Q: What does hybrid DFT (HSE06) give for a Re dopant on a Zn site in zincite (zinc monoxide) (charge +2, spin 3/2, about Cs symmetry, nucleus: Zn with 4 O at 1.94 to 1.99 Å, 3.55 Å from the atom with the most spin, mean of 2 alike) (remark: the isotropic part lacks core polarization)?
A: The ⁶⁷Zn A-tensor principal value closest to zero is 7.12 MHz, the intermediate-magnitude principal value of the ⁶⁷Zn hyperfine tensor is 7.22 MHz and the ⁶⁷Zn principal hyperfine coupling constant (largest in magnitude) is 8.69 MHz.